First-principles data

When orthorhombic copper indium telluride [#31] is calculated with optPBE-vdW, the calculated HOMO-LUMO gap is 0.000 eV.